DFT (r2SCAN) gives GaAlS3 [R32] a hole effective mass (harmonic mean over directions) of 0.627 mₑ. rev-vdW-DF2 gives GeSc2Te4 [R3m] a formation energy from the elements of -0.87 eV/atom. hybrid DFT (HSE06) gives a sheet of BiSbS3 (remark: doubtful) a conduction band minimum below the vacuum level of 5.22 eV. rSCAN gives hexagonal GaLuO3 [P6_3/mmc, No. 194] a formation energy from the elements of -2.97 eV/atom. SevenNet-l3i5 (machine-learned potential) gives HfNbCrN3 [P3m1] (+2% uniaxial strain along [0001]) a strain energy per atom of 1.319 meV/atom and a σ (uniaxial, tension positive) of 2.058 GPa. DFT (PBE) predicts that tetragonal Ge3Sn [P-4m2, No. 115] (+2.4% uniaxial strain along [110]) has a length of lattice vector a of 4.269 Å, a c-axis lattice parameter of 5.968 Å, a mass per unit volume of 5.142 g/cc, an avg. NN distance r_NN of 2.577 Å, a minimum first-shell distance around Ge of 2.548 Å and a longest Ge–X distance (X = first-shell neighbor) of 2.663 Å. DFT (PBE) predicts that orthorhombic LiNa5S6 [Amm2, No. 38] (-1.5% biaxial strain in the (001) plane) has a hole effective mass (harmonic mean over directions) of 0.968 mₑ, a strain energy per atom of 1.689 meV/atom and a direction-averaged in-plane stress σ_ip (positive for tension) of -0.847 GPa. MACE-MPA-0 (machine-learned potential) predicts that hexagonal In2PBr [P-6m2, No. 187] (remark: doubtful: it includes the strain energy of another functional's geometry) has a formation energy from the elements of -0.23 eV/atom.